First-principles data

We ran DFT (PBEsol) on interstitial nitrogen in metallic rhodium (at the global minimum of its migration energy profile) (remark: this method missed its lab check) and found that its relaxation volume is 8.2 Å3.
We ran rev-vdW-DF2 on H$_{2}$O_ad on N-term. ε-TaN(10-11) and found that its nearest-neighbour O_ads–Ta_surf distance is 2.25 angstrom and its longest O-H bond length in the adsorbate is 0.99 angstrom.
We ran CCSD(T)//ωB97X-D3(BJ) on the gas-phase dissociative electron attachment e⁻ + B(NMe2) → B⁻ + NMe2 (remark: not checked against measurements) and found that its thermochemical threshold at 0 K is 4.88 eV.
We ran ωB97M-V//PBE0-D3(BJ) on the gas-phase reaction Al(MeCp)Cl2 → Al(MeCp)Cl + Cl (remark: not checked against measurements) and found that its enthalpy change for the reaction at 298 K is 482.2 kJ/mol.
When a (100) slab of molybdenum (space group Im-3m) (outermost Mo atom of a relaxed 1×1 slab, thickness 15.8 Å, interlayer spacing 1.58 Å at the cleavage plane) is calculated with r2SCAN meta-GGA (remark: r2SCAN probably overstates the clean faces' magnetism), the z − z$_{bulk}$ (z along the outward surface normal) is -0.17 angstrom, the in-plane displacement from the bulk position is 0.00 angstrom, the QTAIM atomic charge is -0.14 e and the nearest-neighbour Mo-Mo distance is 2.61 angstrom.
We ran ωB97M-V/C-PCM//B3LYP-D4 on the aqueous cleavage of the Si-O bond of Si(C2H5)(OH)2-OSiH3 (a cluster model of a low-k film or a silane's monolayer) by HF with H3O⁺ (reactants plus 3 explicit H2O, preformed etchant complex conc. 1 M, associative mechanism) (remark: this method missed its lab check; the change with temperature is unreliable) and found that its log10 of the Eyring rate constant per bond (s⁻¹) at 80 °C and 1 M preassociated etchant is 1.9.
We ran r²SCAN+rVV10 on the reaction 1/2 H2(g) → H(surface) on H-covered W(110) at a coverage of 10.6 H atoms/nm², starting from the clean surface (lateral cell area of 0.85 nm²) (remark: this method missed its lab check) and found that its average ΔE of reaction over the coverage range from zero to the present coverage is -0.85 eV and its avg. reaction energy, initial coverage 7.1 nm⁻², final coverage as stated is -0.83 eV.
We ran ωB97M-V//ωB97X-D3(BJ) on formation of the CHCl⁻ fragment ion from gas-phase C$_{2}$HCl$_{3}$⁻ by neutral loss of CCl$_{2}$ (parent molecule: trichloroethylene) (remark: not checked against measurements) and found that its 0 K dissociation energy is 4.95 eV.
We ran PBE0-D3(BJ)/SMD//B3LYP-D4 with no outer waters on the aqueous conversion of [Pb(C2H3O2)(H2O)3]⁺ (roughly square pyramidal, singlet, ligand bound by 2 carboxyl O) to [Pb(C2H3O2)(H2O)2]⁺ (pyramidal, with the ion at the apex, singlet, ligand bound by 2 carboxyl O) (balanced by liquid water; ligand, in any protonation state: acetate) (remark: not checked against measurements) and found that its change in standard Gibbs free energy at 25 °C is 0.7 kJ/mol.
When dissociative electron attachment to gas-phase TeOBr yielding Br⁻ and TeO is calculated with PBE0-D3(BJ)//ωB97X-D3(BJ) (remark: not checked against measurements), the thermochemical threshold at 0 K is -1.13 eV.
When the reaction MoOCl4 → MoOCl3* + Cl* on amorphous Al$_{2}$O$_{3}$ with no terminating surface groups (1.11 nm² surface unit cell, gas-phase pressure of 10 Pa) is calculated with transition-state theory on HSE06-D3(BJ)//r²SCAN+rVV10 (remark: r2SCAN+rVV10 missed its lab check on sticking probabilities; one patch of a glass that a learned potential made; the adsorbed molecule has a nearly broken bond), the log10 of the net turnover frequency in s⁻¹ at 150 °C, neglecting competing reactions is -0.9, the log10 of the net turnover frequency in s⁻¹ at 250 °C, neglecting competing reactions is 1.7, the log10 of the net turnover frequency in s⁻¹ at 350 °C, neglecting competing reactions is 3.4 and the log10 of the net turnover frequency in s⁻¹ at 450 °C, neglecting competing reactions is 4.0.
When an isolated Mn⁰–Pb⁰ atom pair (lowest-energy state found, zero impact parameter, as a function of c.m. collision energy) is calculated with scalar-relativistic ωB97M-V (remark: not checked against measurements), the distance of closest approach at 300 eV is 0.897 angstrom, the distance of closest approach at 1000 eV is 0.659 angstrom and the distance of closest approach at 3000 eV is 0.4775 angstrom.
We ran transition-state theory on r²SCAN+rVV10 on the reaction Ru(tmm)(CO)3 → Ru(tmm)(CO)2* + CO (Ru(tmm)(CO)3 = tricarbonyl(trimethylenemethane)ruthenium) at a full inhibitor layer of acetylacetone (enol) (bound by Hacac + OH* → C5H7O2* + H2O; 3.3 per nm²), less one molecule per cell, on a-HfO$_{2}$ slab with 6.7 surface OH per nm² (1.19 nm² surface unit cell, gas-phase pressure of 10 Pa) (remark: not checked against measurements; from a constrained structure, not a true saddle; one patch of a glass that a learned potential made; with estimated vibrations) and found that its log10 of the net turnover frequency in s⁻¹ at 150 °C, neglecting competing reactions is -21.8, its log10 of the net turnover frequency in s⁻¹ at 250 °C, neglecting competing reactions is -17.7 and its log10 of the net turnover frequency in s⁻¹ at 350 °C, neglecting competing reactions is -14.9.
When interstitial H at the I3 (T2) stacking fault on (0001) in elemental silicon (space group P6$_{3}$/mmc) (q = +1) is calculated with PBEsol on r²SCAN geometries (remark: not checked against measurements), the energy of segregation to the preferred site within or next to the fault (negative when segregation is favored) is -0.018 eV.
We ran r²SCAN+rVV10 on HfO$_{2}$:Y (6.25 cat%) in the monoclinic P21/c phase with compensating V_O on 1.56% of sites (cell and ions relaxed to zero stress, single Hf$_{30}$Y$_{2}$O$_{63}$ SQS cell) and found that its monoclinic angle β is 99.2 ° and its volume per cation is 34.61 Å3.
We ran r2SCAN meta-GGA on the 14 non-hydroxyl O atoms (those within 4 Å of the defect) at interstitial H (charge -1; as a hydroxyl; nearest metals Zn at 2.4 Å, Zn at 2.5 Å, Ga at 2.5 Å, Ga at 2.8 Å and In at 3.2 Å) in amorphous In-Ga-Zn oxide (In:Ga:Zn = 1:1:4) (remark: not checked against measurements; a learned potential made the glass; it may ionize in a larger cell; metals trap two of the electrons, and in HSE06 such forms are almost never as stable as charge +1; includes a lasting rearrangement of the glass; without the cell's charged background, about 0.2 eV higher per unit of positive charge) and found that its mean O 1s ΔBE (initial state, same atoms, defective minus defect-free) is -0.11 eV.
We ran transition-state theory on ωB97M-V//r²SCAN+rVV10 on the reaction MoO2Cl* + H2 → MoHOCl(OH)* on amorphous TiO2 with 4.1 OH per nm², carrying the product of O-H* + MoO2Cl2 → O-MoO2Cl* + HCl (1.46 nm² cell, gas at 10 Pa) (remark: not checked against measurements; one patch of a glass that a learned potential made; the precursor's own reaction is doubtful; the product can fall back, so it assumes a further step that takes 1 s; with estimated vibrations) and found that its log10 of the net turnover frequency in s⁻¹ at 150 °C, neglecting competing reactions is -18.4, its log10 of the net turnover frequency in s⁻¹ at 250 °C, neglecting competing reactions is -14.5, its log10 of the net turnover frequency in s⁻¹ at 350 °C, neglecting competing reactions is -12.1 and its log10 of the net turnover frequency in s⁻¹ at 450 °C, neglecting competing reactions is -11.7.
We ran r2SCAN meta-GGA on an O atom (bonded to 1 In, 1 Ga and 1 Zn; 3.26 Å from the defect) at an O vacancy (charge +2; the missing O was bonded to 2 In, 1 Ga and 1 Zn; nearest metals Ga at 2.1 Å, In at 2.4 Å, Zn at 2.6 Å, In at 2.8 Å and Zn at 3.2 Å) in amorphous InGaZnO4 (remark: not checked against measurements; a learned potential made the glass; includes a lasting rearrangement of the glass; without the cell's charged background, about 0.2 eV higher per unit of positive charge; with the core hole its sign may differ) and found that its O 1s BE shift (initial state only) vs. mean O BE of the defect-free film is -0.11 eV and its O 1s BE shift (initial state only, same atom, defective minus pristine) is 0.34 eV.
When Ca:HfO$_{2}$ in the antipolar Pbca phase, 3.12 cation% Ca, with compensating V_O on 1.56% of O sites (in-plane lattice fixed to the polar phase's (111) plane at +2% biaxial strain, most stable orientation of this phase, one Hf$_{31}$CaO$_{63}$ special quasirandom structure) is calculated with r²SCAN+rVV10 (remark: not checked against measurements), the film energy relative to the polar orthorhombic phase (Pca2_1) film is -6.9 meV per formula unit.
When lone copper atom on a free-standing one-layer 1H-WS$_{2}$ membrane with one missing S atom in the top face (where the adatom comes to rest from above, 2D periodic sheet model with 80 atoms) is calculated with HSE06+rVV10 on r²SCAN+rVV10 geometries, the absolute HOMO level on the vacuum scale, atom side is -5.16 eV and the LUMO energy referenced to vacuum at the atom-bearing face is -4.29 eV.
When an isolated Be⁰–Au⁰ atom pair (lowest-energy state found, zero impact parameter, as a function of c.m. collision energy) is calculated with scalar-relativistic Hartree-Fock (remark: not checked against measurements), the distance of closest approach at 1 eV is 1.630 angstrom, the distance of closest approach at 3 eV is 1.510 angstrom, the distance of closest approach at 10 eV is 1.300 angstrom, the distance of closest approach at 30 eV is 1.071 angstrom, the distance of closest approach at 100 eV is 0.821 angstrom and the distance of closest approach at 300 eV is 0.597 angstrom.
When an N atom (bonded to 2 H and C, and to Zr of the surface; donating an H bond to O) of intact adsorbed aniline on hydroxylated monoclinic ZrO$_{2}$(-111) surface (4.5 bridging OH/nm²) (adsorbed at a surface density of 0.75 × 10¹⁴ per cm²) is calculated with PBEsol ΔSCF on r²SCAN+rVV10 geometries (remark: not checked against measurements; a bond of the surface opens), the shift in nitrogen 1s binding energy from that of nitrogen bonded to 2 H and C in gaseous aniline is -0.91 eV.
When one Li atom on free-standing monolayer 1H-MoS2 with two S vacancies, one in each face and as close as they can be, at 2% biaxial tension (where it lands, in a periodic sheet of 79 atoms) is calculated with r²SCAN+rVV10, the absolute HOMO level on the vacuum scale, atom side is -5.15 eV and the LUMO energy referenced to vacuum at the atom-bearing face is -4.52 eV.
When the gas-phase reaction Hf(N(CH3)2)3Cp + cyclo[OSiH2OSiH2] → Hf(OSiH2OSiH2N(CH3)2)(N(CH3)2)2Cp (second reactant: a molecular model of a siloxane ring of two Si; surface modeled: silica) is calculated with r²SCAN-D4//ωB97X-D3(BJ) (remark: not checked against measurements), the enthalpy of the singlet transition state for step 2 of 2 relative to the separated reactants at 298 K is -109.1 kJ/mol.
We ran r²SCAN+rVV10 on SiCl$_{4}$ adsorbate on a clean TiSi$_{2}$(001) substrate (C54 phase) (non-dissociative adsorption, θ = 0.64 nm⁻²) (remark: the thin slab distorts; the surface is metastable, as it has a lower form; at best metastable, as a reacted form is lower in r2SCAN+rVV10) and found that its shortest interfacial Cl-Ti bond, adsorbate Cl to substrate Ti is 2.81 angstrom and its largest change in silicon-chlorine bond length on adsorption is 0.036 angstrom.
When a vacuum-separated Hf$_{0.5}$Zr$_{0.5}$O$_{2}$ (011) slab containing 10 cation planes and constructed from the non-centrosymmetric orthorhombic structure (space group Pca2_1) (polar c axis, layer-by-layer Hf/Zr ordering, no adsorbates) is calculated with LDA on r²SCAN+rVV10 geometries (remark: not checked against measurements), the relative energy of the parent bulk polymorph, referenced to bulk monoclinic P21/c is 43.3 meV per cation.
We ran scalar-relativistic Hartree-Fock on an isolated Cr⁰–Kr⁰ atom pair (pair energy minus the sum of the isolated-atom energies, lowest state found) (remark: not checked against measurements) and found that its interaction energy at a separation of 0.25 Å is 9084.4 eV, its interaction energy at a separation of 0.3 Å is 5970.5 eV, its interaction energy at a separation of 0.35 Å is 4101.1 eV, its interaction energy at a separation of 0.4 Å is 2792.9 eV, its interaction energy at a separation of 0.45 Å is 1968.9 eV and its interaction energy at a separation of 0.5 Å is 1437.9 eV.
We ran PBEsol with a finer k-mesh on r²SCAN+rVV10 geometries on ferroelectric orthorhombic (Pca2_1) Hf$_{0.5}$Zr$_{0.5}$O$_{2}$(001) sandwiched between short-circuited Ir(001) electrodes (idealized single-domain stack with sharp interfaces, ordered alloy film of 8 cation planes, its in-plane lattice imposed on cubic close-packed Ir, polarization taken as the change from cubic fluorite) (remark: the same calculation in r2SCAN+rVV10 missed its lab check; the electrode is strained by up to 7.4%; an electrode reconstructed; includes any change in the interface's bonding) and found that its switching-induced shift of the electron injection barrier (P away from minus toward the electrode) is -0.43 eV.
When aqueous-phase silicon–oxygen bond cleavage by H$_{3}$PO$_{4}$ in hydrogen silsesquioxane modeled as the SiH$_{3}$–OSiH$_{3}$ cluster (3 extra explicit H2O, [etchant] = 1 M, direct route, no adduct) is calculated with ωB97M-V/SMD//B3LYP-D4 (remark: this method missed its lab check), the ΔG(separated reactants → reactant complex) at 25 °C is 32.7 kJ/mol, the transition-state free energy relative to infinitely separated reactants at 25 °C (new Si–O bond forms as old Si–O bond breaks, with 3 H transfers) is 62.3 kJ/mol and the relative Gibbs energy of the post-reaction complex (25 °C, separated reactants as zero) is 27.0 kJ/mol.
We ran binary-encounter-Bethe (BEB) theory on Hartree-Fock orbitals with an ωB97M-V threshold on gaseous Fe(C4H6)(CO)3 (name: (butadiene)tricarbonyliron) (remark: not checked against measurements; Hartree-Fock's electronic state may differ from DFT's) and found that its peak electron-impact TICS is 19.1 Å² and its electron energy at the peak of the ionisation cross section is 92 eV.
When SiMe3(NHSiMe3) adsorbed on bare α-quartz SiO2(0001), closed by siloxane bridges (non-dissociative adsorption, θ = 0.70 nm⁻²) is calculated with r²SCAN+rVV10, the minimum non-bonding separation of adsorbate H from surface Si is 3.01 angstrom.
We ran ωB97M-V/C-PCM//B3LYP-D4 on the aqueous wet-etch step in which two HF together break the Mo-O bond of the MoO$_{3}$ model MoO$_{2}$(OH)-OMoO$_{2}$OH (3 extra explicit H2O, [preassociated etchant] = 1 M, via initial coordination of the entering group to the metal) (remark: this method missed its lab check; includes the metal's uptake of water; the metal may hold too few waters; forms with a further bridge, which can be much lower, were left out) and found that its ΔG(separated reactants → reactant complex) at 25 °C is 41.1 kJ/mol, its ΔG‡(TS1) vs. separated reactants (Mo–F formation, 25 °C) is 43.9 kJ/mol, its relative free energy ΔG of IM1 at 25 °C (bond still intact, new ligand other than water at the metal centre, separated reactants taken as zero) is -6.1 kJ/mol, its Gibbs energy change from the separated reactants to transition state 2 (formation of the Mo–F bond accompanied by hydrogen transfer) at 25 °C is -8.3 kJ/mol, its relative free energy of the bond-intact second intermediate bearing a new non-aqua ligand on the metal (25 °C, sum of isolated reactants set to zero) is -36.9 kJ/mol and its Gibbs free energy change at 25 °C from the isolated reactants to the third transition state (transfer of hydrogen) is -22.1 kJ/mol.